DFT results

According to PBEsol+DMFT, NiCu4Al2 (R-3m) has a largest lasting moment of a d shell in the paramagnet of 0.039 μB, a largest instantaneous moment of a d shell of 0.943 μB and a mass enhancement of the quasiparticles of 1.067.